First-principles data

orthorhombic As2 Ga3 Sb1 [No. 44]
functional: GGA-PBEsol
remark: doubtful
density: 5.425 g/cm3

hexagonal Ge1 In2 Mg1 O6 [No. 187]
functional: r2SCAN meta-GGA
theoretical smallest direct gap: 0.702 eV

orthorhombic Al1 Au1 O6 Ti2 [No. 25], P = 10 GPa
functional: GGA-PBEsol
remark: doubtful
electron effective mass m*: 1.49 m0

trigonal C2 K2 Pt1 [No. 164]
functional: GGA-PBE
elastic stiffness coefficient c33: 325.3 GPa
elastic stiffness coefficient c44: 5.67 GPa
Hill-averaged Poisson ratio: 0.299

tetragonal Hf1 O4 Sn1 [No. 123]
functional: r2SCAN meta-GGA
remark: doubtful: it includes the strain energy of another functional's geometry
enthalpy of formation: -2.70 eV/atom

CdCl2-type nickel dichloride [No. 166], -4.5% equibiaxial strain in (0001), other strain components zero
functional: DFT-LDA
softest optical mode frequency at q = 0 (negative if unstable): 194.9 cm⁻¹

orthorhombic Pt1 S4 Sn1 [No. 74], strained +4.5% in shear between [100] and [010]
functional: GGA-PBE
directionally averaged hole effective mass (harmonic mean): 0.717 m0

tetragonal Ge5 N8 Si1 [No. 82], (001) biaxial strain, ε = -0.5%
functional: GGA-PBEsol
mean atomic volume: 11.1 Å3/atom

rhombohedral carborundum (SiC) [No. 160]
functional: GGA-PBEsol
DOS within ~0.2 eV of E_F: 0.174 states/eV per atom

orthorhombic lithium selenogallate (LiGaSe2) [No. 46]
functional: HSE06 hybrid DFT
remark: doubtful: it includes the strain energy of another functional's geometry
total energy with respect to the R3m-ordered phase: -41.02 meV/atom

chromium trichloride (CrCl3), sheet
functional: GGA-PBE
largest atomic spin magnetic moment: 2.870 μB

rhombohedral Al2 As1 P1 [No. 160]
functional: PET-MAD-S 1.6 (machine-learned potential)
remark: without LO-TO splitting
highest-frequency Γ mode without LO–TO splitting: 413 cm⁻¹